Simulation summary

Zn3Al2S5Se [R3] by RS-DDH -> calculated band gap 3.8 eV